| Compound | Space group | Theory | Result | experimental value |
|---|---|---|---|---|
| HgCdF4 | Pmc21 | hybrid DFT (HSE06) | computed lowest direct bandgap 3.54 eV | - |
| TlIrS2 (thallium iridium sulfide) | R-3m, rhombohedral | hybrid DFT (HSE06) | computed lowest direct bandgap 1.34 eV | - |
| Na2YbCdSb2 (sodium ytterbium cadmium antimonide) | Pmc21, orthorhombic | hybrid DFT (HSE06) | computed lowest direct bandgap 0.82 eV | - |
| Na2GeO3 | Cmc21, orthorhombic | r2SCANh | computed lowest direct bandgap 4.97 eV; density 3.38 g/cc; signed distance to the hull of all other phases (positive above) -61 meV atom⁻¹ | density 3.31 g/cm³ (295 K) |
| Ag4AuSbTe4 | Cmc21, orthorhombic | hybrid DFT (HSE06) | computed lowest direct bandgap 0.48 eV | - |
| RaSbI | Pnma | hybrid DFT (HSE06) | computed lowest direct bandgap 1.05 eV | - |
| RaAlSiH | P63mc, hexagonal | r2SCANh | computed lowest direct bandgap 1.30 eV; density 4.92 g/cc | - |
| Tl2Hf3Se4Br6 | P-3, trigonal | hybrid DFT (HSE06) | computed lowest direct bandgap 1.21 eV | - |
| Tl2CuMoF6 (thallium copper molybdenum fluoride) | Fm-3m, cubic | r2SCAN+U | computed lowest direct bandgap 0.85 eV | - |
| KAuSe (potassium gold selenide) | Cmcm, orthorhombic | HSE06+D3 | computed lowest direct bandgap 3.10 eV; density 6.38 g/cc; signed distance to the hull of all other phases (positive above) -30 meV atom⁻¹ | - |
| Na3MoO3F3 | R3, rhombohedral | hybrid DFT (HSE06) | computed lowest direct bandgap 5.75 eV | - |
| MgH2 (magnesium hydride) | Fd-3m, cubic | hybrid DFT (HSE06) | computed lowest direct bandgap 5.86 eV; density 1.14 g/cc; signed distance to the hull of all other phases (positive above) 62 meV atom⁻¹ | MgH2 (P42/mnm): density 1.44 g/cm³ |
| ordered Cs0.25K0.75F | C2/m, monoclinic | hybrid DFT (HSE06) | computed lowest direct bandgap 7.75 eV; density 3.15 g/cc; signed distance to the hull of all other phases (positive above) 22 meV atom⁻¹ | - |
| BaYCuS3 | Cmcm | DFT (r2SCAN) | computed lowest direct bandgap 1.59 eV | - |
| RbKGe2Cl6 | P21 | hybrid DFT (HSE06) | computed lowest direct bandgap 4.81 eV | - |
| SrAl2Ge2 (strontium aluminum germanide) | P-3m1, trigonal | r2SCANh | computed lowest direct bandgap 0.74 eV; density 4.13 g/cc | - |
| NaCu2InI6 | R3 | hybrid DFT (HSE06) | computed lowest direct bandgap 2.00 eV | - |
| BaCuVSe4 (barium copper vanadium selenide) | Ama2, orthorhombic | hybrid DFT (HSE06) | computed lowest direct bandgap 1.44 eV | - |
| SrZn5P4 (strontium zinc phosphide) | I-4m2, tetragonal | LAK | computed lowest direct bandgap 0.92 eV | - |
| K2MgSiS4 | C2, monoclinic | hybrid DFT (HSE06) | computed lowest direct bandgap 4.30 eV | - |
| LuMn5Te8 (lutetium manganese telluride) | P3m1, trigonal | hybrid DFT (HSE06) | computed lowest direct bandgap 0.96 eV | - |
| SrCa2Cl6 (strontium calcium chloride) | C2/c, monoclinic | hybrid DFT (HSE06) | computed lowest direct bandgap 6.43 eV | - |
| K2ThO3 (potassium thorium oxide) | C2/m, monoclinic | hybrid DFT (HSE06) | computed lowest direct bandgap 5.27 eV | - |
| Ca3Lu2Ge3O12 | Ia-3d | r2SCANh | computed lowest direct bandgap 4.86 eV; density 5.71 g/cc; signed distance to the hull of all other phases (positive above) -38 meV atom⁻¹ | - |